| compound | symmetry | case | theory | remark | result |
|---|---|---|---|---|---|
| Zr3Hf3N8 | Imm2 | neutral Zr vacancy (6-fold site), 28-atom cell, from the pure elements | r²SCAN | doubtful | energy of formation 11.90 eV |
| Cd3HgSTe3 | Pm | Sb substituting for Te (site 2 of 3), 1 in 12 | PBE | doubtful | total magnetic moment per cell 0.000 μB; largest atomic spin magnetic moment 0.000 μB |